Within DFT-r2SCAN, Ag1 La1 O6 Ti2 in R32 is found to have a net spin moment of 0.0 μB/atom.